Q: What does LDA give for CsTiO6Br [P312]?
A: The lowest optical phonon at the zone centre (negative if imaginary) is 29.48 cm⁻¹.

Q: What does r²SCAN give for Co2HfGe2 [I4/mmm]?
A: The volume is 14.2 Å³/atom.

Q: What does PBEsol give for ScAsO4 [Cmmm]?
A: The calculated smallest direct gap is 0.728 eV.

Q: What does WC give for LaPt2AgSi2 [P-3m1]?
A: The calculated band gap is 0.00 eV.

Task: estimate the r²SCAN result for ScHfRh2 [Fm-3m] (remark: without LO-TO splitting).
Answer: highest zone-center phonon 239 cm-1

Task: estimate the PBEsol result for Ti3TaIn2C2 [P3m1].
Answer: bulk modulus 152 GPa

Task: estimate the HISS+SOC result for Pb3Hg2ZnS6 [P3m1].
Answer: calculated smallest direct gap 1.424 eV and hole mass (harmonic mean over directions) 0.354 m_e

Task: estimate the MACE-MPA-0+D3(BJ) (machine-learned potential) result for Mg2Zn3Se3Te2 [R3m].
Answer: shear modulus (Hill average) 16.55 GPa, Young's modulus (Hill average) 44.71 GPa, elastic constant C11 77.19 GPa, elastic constant C12 36.99 GPa, elastic constant C13 31.60 GPa and elastic constant C33 94.35 GPa

Q: What does r²SCAN give for BaAg2F8 [I422] (remark: doubtful)?
A: The hole mass (harmonic mean over directions) is 3.212 m_e.

Task: estimate the r²SCAN+D3(BJ) result for TaNb3C2Se4 [Cm].
Answer: mean distance from Nb to its 3 nearest neighbours 2.246 Å and mean distance from Ta to its 3 nearest neighbours 2.221 Å

Q: What does PBEsol give for ZnZrF6 [R-3] (uniaxial [0001] strain of +1.6%)?
A: The lowest optical phonon at the zone centre (negative if imaginary) is 26.81 cm⁻¹, the mean electronic relative permittivity is 2.231, the long-wavelength refractive index (mean over directions) is 1.494 and the birefringence (extraordinary less ordinary index) is 0.007.

Task: estimate the PBEsol result for MgCdSSe [P3m1].
Answer: volume 25.4 Å³/atom

Q: What does PBEsol give for Lu2HfN3 [P-3m1] (with the lattice vectors of Y2HfN3) (remark: without LO-TO splitting)?
A: The highest zone-center phonon is 489 cm-1.

Task: estimate the HSE03 result for Pd2In3 [P-3m1] (-1.6% isotropic strain within the (0001) plane) (remark: doubtful: the k-mesh, or the interpolation on it, may be too coarse; without LO-TO splitting).
Answer: highest zone-center phonon 175 cm-1

Q: What does HSE06 give for NbNi2Si2 [P4/mbm]?
A: The density of states within about 0.2 eV of the Fermi level is 0.425 states/eV per atom.

Q: What does HSE06 give for RuPt2Al4 [R-3m] (uniaxially strained by +2% along [0001], zero transverse strain)?
A: The density of states within about 0.2 eV of the Fermi level is 0.205 states/eV per atom, the energy relative to the unstrained cell is 5.612 meV/atom and the uniaxial stress, positive in tension is 5.771 GPa.

Task: estimate the SevenNet-l3i5 (machine-learned potential) result for W2RuPt [I4/mmm].
Answer: bulk modulus 305 GPa

Q: What does sX-LDA give for Ba2SrCaS4 [P2/m] (uniaxial [100] strain of +0.75%)?
A: The volume is 27.8 Å³/atom.

Task: estimate the r²SCAN result for TaAu3 [Pmmn].
Answer: lowest optical phonon at the zone centre (negative if imaginary) 51.49 cm⁻¹

Task: estimate the PET-MAD-S 1.6 (machine-learned potential) result for Ta2Al3In [Fmmm].
Answer: volume 21.7 Å³/atom

Task: estimate the r²SCAN+D3(BJ) result for HfTiSe2Te2 [P3m1].
Answer: lowest optical phonon at the zone centre (negative if imaginary) 23.02 cm⁻¹

Task: estimate the HSE06+D3 result for Al2SeS [P3m1] (with the lattice vectors of Ga2SeS) (remark: without LO-TO splitting).
Answer: highest zone-center phonon 484 cm-1

Q: What does HISS give for Zr2Pt2GaAl [P-6m2]?
A: The density of states within about 0.2 eV of the Fermi level is 0.468 states/eV per atom.

Q: What does DSH give for CsNaOsO4 [I-4] (under biaxial strain of -1.5% in the (100) plane, other dimensions fixed)?
A: The calculated band gap is 5.03 eV.